DFT results

[HSE06+D3] ordered In0.625Ga0.375Te0.5Se0.5 (space group P3m1, trigonal), at 4 GPa: ΔV/V0 = -11.64 %
[r²SCAN] InPd7 (space group I4/mmm, tetragonal), at 7.5 GPa: ΔV/V0 = -3.800 %
[HSE06] chalcopyrite As2GeZn, at 0.5 GPa: ΔV/V0 = -0.688 %
[r²SCAN] CoCrMn14 (space group P4/mmm, tetragonal), at 16 GPa: ΔV/V0 = -4.641 %
[r²SCAN] Al6AsN2P3 (space group P3m1, trigonal), at 2 GPa: ΔV/V0 = -1.851 %
[r²SCAN] C2CaFe2 (space group I4/mmm, tetragonal), at 2 GPa: ΔV/V0 = -1.493 %
[HSE06] Mg2Hg3ZnS6 (space group P3m1), at 0.5 GPa: ΔV/V0 = -0.808 %
[r²SCAN] IrLa2O5 (space group I4/m, tetragonal), at 5 GPa: ΔV/V0 = -3.331 %